DFT results

compound, symmetry, case, theory, remark, bulk modulus B0 [GPa]
LiSbSe2, R-3m, on the lattice of InSbSe2, PBEsol, -, 19
CrMo6V, Cmmm, -, PBEsol, -, 270
La3AgO6, P2/m, on the lattice of La3CuO6, r²SCAN, -, 145
Mn2Zr2CSi2, I4/mmm, -, PBEsol, -, 192
La2RbTlO4, P-6m2, -, MACE-MPA-0 (machine-learned potential), -, 65
Mo5W4Al, P4/mmm, -, PET-OMAD-S (machine-learned potential), -, 249
ScC2, C2/m, -, PET-OMat-S (machine-learned potential), -, 97
NiCoMnV, Pmmm, -, PBEsol, doubtful, 225